Ba<sub>2</sub>BiFeO<sub>6</sub> in No. 225 / r2SCAN+U / bulk modulus B: 141 GPa
AlEr<sub>2</sub>InLa<sub>2</sub>Mg<sub>2</sub> in No. 42 / DFT-r2SCAN / bulk modulus B: 47 GPa
BaO<sub>16</sub>V<sub>6</sub> in No. 2 / r2SCAN+U / bulk modulus B: 40 GPa
V6Mo13N20 in P-31m / DFT-r2SCAN / bulk modulus B: 351 GPa
B<sub>4</sub>MgN<sub>4</sub>O in No. 156 / DFT-r2SCAN / bulk modulus B: 318 GPa
Be<sub>2</sub>MgP<sub>2</sub> in No. 115 / DFT-r2SCAN / bulk modulus B: 80 GPa
CaScTe<sub>2</sub> in No. 194 / r2SCAN+rVV10 / bulk modulus B: 51 GPa
Mg<sub>5</sub>MnO<sub>8</sub>V<sub>2</sub> in No. 24 / r2SCAN+U / bulk modulus B: 170 GPa
AuF<sub>12</sub>Na<sub>4</sub>Ni<sub>3</sub> in No. 14 / DFT-r2SCAN / bulk modulus B: 73 GPa
BaMgO<sub>2</sub> in No. 152 / r2SCAN+rVV10 / bulk modulus B: 89 GPa
HfLa<sub>3</sub>LiO<sub>9</sub>Ti in No. 158 / DFT-r2SCAN / bulk modulus B: 109 GPa
Cu22BeAl4 in F-43m / DFT-r2SCAN / bulk modulus B: 152 GPa